According to HSE, FeIn2 (Fmmm) (on the lattice of FeSn2) has a calculated band-gap energy of 0.00 eV.

When AlP (F-43m) is measured, the band gap is 2.5 eV (0 K). According to HSE, 2H-AlP has a calculated band-gap energy of 2.71 eV.

At the GGA-PBEsol level, Sr2TaNO3 (Cmcm) (-1.2% biaxial strain in the (010) plane) shows a V/N of 14.3 Å³/atom.

At the vdW-DF-C09 level, Sr2PbSnO6 (P21/c) (remark: doubtful: it includes the strain energy of another functional's geometry) shows a formation energy of -2.19 eV atom⁻¹.

According to r²SCAN, RhCu4Al5 (P4/m) has a calculated density of 6.299 g/cm3, an average nearest-neighbour interatomic distance of 2.552 angstrom, a length of lattice vector a of 6.573 angstrom, a lattice parameter c of 3.002 angstrom and a ⟨d⟩ from the Rh site to its 8 NNs of 2.567 angstrom.

According to HSE, ordered Ta3Se0.5S0.5 (Pm-3) has a D(E) averaged from about 0.4 eV below to about 0.4 eV above E_F of 0.382 states/eV per atom, a Hill shear modulus of 86.02 GPa, a Hill Young's modulus E_H of 224.9 GPa, a highest phonon frequency at q = 0 for the cell used in the calculation of 255.7 1/cm, a Poisson's ratio from the Hill-averaged bulk and shear moduli of 0.307 and an aggregate compressional wave velocity V_P of 4.562 km s⁻¹.

At the rVV10 level, AuC4N3 (Ima2) (remark: doubtful: it relaxed to a cell whose proportions differ from the given one's by over 8%) shows a CBM effective mass of 2.31 mₑ.

According to HSE, MgCd4Se2Te3 (R3m) (at 4 GPa) has a V/N of 29.9 Å³/atom.